Simulation summary

| Crystal | Space group | Case | Functional | Result |
|---|---|---|---|---|
| InNbO4 | P2/c | -0.8% uniaxial strain along [100] | DFT-r2SCAN | energy difference ΔE with respect to the unstrained lattice 0.388 meV/atom; uniaxial tensile stress (negative in compression) -1.163 GPa |
| orthorhombic SnPbS2 | Amm2, no. 38 | +1% biaxial strain in the (001) plane, other dimensions held | DFT (LDA) | energy difference ΔE with respect to the unstrained lattice 2.108 meV/atom; mean biaxial stress (tension positive) 1.500 GPa |
| cubic Fe | Fm-3m, no. 225 | +0.5% uniaxial strain along [111] | PET-OMat-S (machine-learned potential) | energy difference ΔE with respect to the unstrained lattice 0.203 meV/atom; uniaxial tensile stress (negative in compression) 1.085 GPa |
| orthorhombic W3MoS8 | Imm2, no. 44 | -0.5% uniaxial strain along [100] | PET-OMat-S+D3(BJ) (machine-learned potential) | energy difference ΔE with respect to the unstrained lattice 0.293 meV/atom; uniaxial tensile stress (negative in compression) -1.086 GPa |
| IrSi | P21/c | +2.4% biaxial strain in the (001) plane, other dimensions held | PET-OMat-S (machine-learned potential) | energy difference ΔE with respect to the unstrained lattice 24.41 meV/atom; mean biaxial stress (tension positive) 10.77 GPa |
| L12 Al3Ti | Pm-3m, no. 221 | +1.5% biaxial strain in the (001) plane | MACE-MPA-0 (machine-learned potential) | energy difference ΔE with respect to the unstrained lattice 3.767 meV/atom; mean biaxial stress (tension positive) 2.514 GPa |
| tetragonal TaP | I41md, no. 109 | +1.6% uniaxial strain along [110], other dimensions held | LAK | energy difference ΔE with respect to the unstrained lattice 5.710 meV/atom; uniaxial tensile stress (negative in compression) 6.962 GPa |
| AlGa3O6 | R3 | +3% biaxial strain in the (0001) plane | GFN1-xTB (tight binding) | energy difference ΔE with respect to the unstrained lattice 16.53 meV/atom; mean biaxial stress (tension positive) 8.197 GPa |